At the r²SCAN shifted to the HSE06 gap level, KVO2(HPO4) (Pbca) shows a refractive index at 589 nm (along a) of 1.95, a refractive index at 589 nm (along b) of 1.83 and a refractive index at 589 nm (along c) of 1.76.
At the r²SCAN+U shifted to the HSE06 gap level, Cs2NiSF6 (I4/mmm) shows a refractive index at 589 nm (across c) of 1.74 and a refractive index at 589 nm (along c) of 1.55.
At the r²SCAN shifted to the HSE06 gap level, Na2PdF6 (P321) shows a refractive index at 589 nm (across c) of 1.60 and a refractive index at 589 nm (along c) of 1.58.
According to r²SCAN shifted to the HSE06 gap, LaTbS3 (Pnma) has a refractive index at 589 nm (along a) of 2.80, a refractive index at 589 nm (along b) of 2.82 and a refractive index at 589 nm (along c) of 2.85.
According to r²SCAN shifted to the HSE06 gap, NaLa2(CO3)3F (P-6m2) has a refractive index at 589 nm (across c) of 1.76 and a refractive index at 589 nm (along c) of 1.59.
At the r²SCAN+rVV10 shifted to the HSE06 gap level, AgMg2GaTe4 (I-42m) shows a refractive index at 589 nm (across c) of 2.94 and a refractive index at 589 nm (along c) of 2.89.
According to r²SCAN+rVV10 shifted to the HSE06 gap, K2BaNp2S7 (I4/mmm) has a refractive index at 589 nm (across c) of 2.32 and a refractive index at 589 nm (along c) of 3.00.
According to r²SCAN+rVV10 shifted to the HSE06 gap, Cu2Sn2Cl7 (C2/m) has a refractive index at 589 nm (at 19° from a) of 0.13, a refractive index at 589 nm (at 28° from c) of 1.86 and a refractive index at 589 nm (along b) of 1.94.
According to r²SCAN+rVV10 shifted to the HSE06 gap, CaAgSb (P6_3mc) has a refractive index at 589 nm (across c) of 4.35 and a refractive index at 589 nm (along c) of 4.45.
At the r²SCAN+rVV10 shifted to the HSE06 gap level, FrLiPo (P4/nmm) shows a refractive index at 589 nm (across c) of 2.68 and a refractive index at 589 nm (along c) of 2.60.
According to r²SCAN shifted to the HSE06 gap, K3PdH3 (P42/mnm) has a refractive index at 589 nm (across c) of 2.10 and a refractive index at 589 nm (along c) of 2.25.
At the r²SCAN+rVV10 shifted to the HSE06 gap level, GeB2O5 (P1) shows a refractive index at 589 nm (at 52° from c) of 1.51, a refractive index at 589 nm (at 48° from b) of 1.59 and a refractive index at 589 nm (at 34° from a) of 1.61.
According to r²SCAN+rVV10 shifted to the HSE06 gap, yellow-phase cesium tin triiodide (Pnma) has a refractive index at 589 nm (along a) of 2.43, a refractive index at 589 nm (along b) of 2.52 and a refractive index at 589 nm (along c) of 2.43.
At the r²SCAN+rVV10 shifted to the HSE06 gap level, Tl2TeO3 (P21/c) shows a refractive index at 589 nm (at 17° from c) of 2.39, a refractive index at 589 nm (along b) of 2.54 and a refractive index at 589 nm (at 36° from a) of 2.54.
According to r²SCAN shifted to the HSE06 gap, PbCu3TeO7 (Pnma) has a refractive index at 589 nm (along a) of 2.26, a refractive index at 589 nm (along b) of 2.36 and a refractive index at 589 nm (along c) of 2.34.
According to r²SCAN shifted to the HSE06 gap, K3NiH5 (P4/mbm) has a refractive index at 589 nm (across c) of 1.73 and a refractive index at 589 nm (along c) of 1.72.